Simulation summary

## a-SiO2 (4.1 OH/nm²), reaction O-H* + MoO2Cl2 → O-MoO2Cl* + HCl at a full inhibitor layer of pinacolborane (bound by HBpin + H* → BC6H12O2* + H2; 2.8 per nm²), less one molecule per cell,, 1.45 nm² surface unit cell
r2SCAN+rVV10 results
remark: not checked against measurements; one patch of a glass that a learned potential made; the slab has a lower form
transition-state energy (relative to the separated reactants): 0.02 eV
activation barrier (from the adsorbed state): 0.66 eV
reaction energy (from the separated reactants to the adsorbed products): -0.21 eV
reaction energy (from the separated reactants to the separated products): 0.18 eV

## amorphous HfO2 with 6.7 OH per nm², reaction O-H* + HfCl4 → O-HfCl3* + HCl at a full inhibitor layer of iodoethane (bound by EtI → C2H5* + I*; 1.7 per nm²), 1.19 nm² cell
optB88-vdW//r2SCAN+rVV10 results
remark: not checked against measurements; one patch of a glass that a learned potential made
transition-state energy (relative to the separated reactants): -0.58 eV
activation barrier (from the adsorbed state): 1.07 eV
shift of the transition-state energy by the inhibitor (inhibited less uninhibited surface, each at its best site): 0.91 eV
reaction energy (from the separated reactants to the adsorbed products): -0.79 eV
reaction energy (from the separated reactants to the separated products): -0.59 eV

## amorphous Si3N4 with 4.3 NH2 and 4.3 NH per nm², reaction [C2H2N3]* + Hf(NMe2)4 → NMe2* + [C2H2N3]Hf(NMe2)3 (Hf(NMe2)4 = tetrakis(dimethylamido)hafnium) at a full inhibitor layer of 1,2,4-triazole (bound by triazole + NH2* → C2H2N3* + NH3; 3.4 per nm²), less one molecule per cell,, 1.16 nm² cell
r2SCAN+rVV10 results
remark: not checked against measurements; its edge-sharing tetrahedra may be unusually reactive; one patch of a glass that a learned potential made; the slab has a lower form
transition-state energy (relative to the separated reactants): 0.61 eV
activation barrier (from the adsorbed state): 1.97 eV
reaction energy (from the separated reactants to the adsorbed products): -1.60 eV
reaction energy (from the separated reactants to the separated products): -0.81 eV

## clean TiN(100) surface, reaction Mo(PhEt)2 → Mo(PhEt)* + PhEt* (Mo(PhEt)2 = bis(ethylbenzene)molybdenum) at a full inhibitor layer of butanal (bound by butanal → C4H7O* + ½ H2; 5.6 per nm²), less one molecule per cell,, 1.78 nm² surface unit cell
optB88-vdW//r2SCAN+rVV10 results
remark: not checked against measurements; from a constrained structure, not a true saddle
transition-state energy (relative to the separated reactants): 7.31 eV
activation barrier (from the adsorbed state): 8.46 eV
shift of the transition-state energy by the inhibitor (inhibited less uninhibited surface, each at its best site): 7.47 eV

## a-Al2O3 (7.2 OH/nm²), reaction InMe3 → InMe2* + Me* (InMe3 = trimethylindium), 1.11 nm² surface unit cell
rev-vdW-DF2//r2SCAN+rVV10 results
remark: r2SCAN+rVV10 missed its lab check on barriers; one patch of a glass that a learned potential made; the slab has a lower form
transition-state energy (relative to the separated reactants): -0.71 eV

## clean (110) surface of tungsten, reaction [C2H5O]* + HfCl4 → Cl* + [C2H5O]HfCl3 at a full inhibitor layer of ethanol (bound by EtOH → C2H5O* + ½ H2; 6.7 per nm²), less one molecule per cell,, 1.48 nm² surface unit cell
optB88-vdW//r2SCAN+rVV10 results
remark: not checked against measurements; from a constrained structure, not a true saddle; the reference layer relaxed to a lower form; the top may be a constrained point on the way into the layer
transition-state energy (relative to the separated reactants): 0.58 eV

## clean (0001) surface of ruthenium, reaction AlMe3 → AlMe2* + Me* (AlMe3 = trimethylaluminium) at a full inhibitor layer of (dimethylamino)trimethylsilane (bound by SiMe3(NMe2) → SiC5H14N* + ½ H2; 1.9 per nm²), less one molecule per cell,, 1.57 nm² surface unit cell
r2SCAN+rVV10 results
remark: not checked against measurements; from a constrained structure, not a true saddle
transition-state energy (relative to the separated reactants): -2.27 eV

## clean (110) surface of molybdenum, reaction [CH3S]* + Mo(CO)6 → [CH3S]Mo(CO)5* + CO at a full inhibitor layer of methanethiol (bound by MeSH → CH3S* + ½ H2; 7.8 per nm²), 1.54 nm² surface unit cell
optB88-vdW//r2SCAN+rVV10 results
remark: not checked against measurements; from a constrained structure, not a true saddle
transition-state energy (relative to the separated reactants): 1.53 eV
activation barrier (from the adsorbed state): 2.08 eV